According to DFT (r2SCAN), neutral v_Mg (6-fold site) in monoclinic Ni4Mg3P4 (C2/m) (33 atoms per supercell, pure elements as reference) has a defect formation energy of 1.30 eV. At the OFR2 level, neutral Se_Pd (next to 4 Se and 2 Te) in monoclinic Pd2TeSe3 (Pc) (24 atoms per supercell, pure elements as reference) (remark: doubtful: it includes the strain energy of another functional's geometry) shows a defect formation energy of 2.28 eV.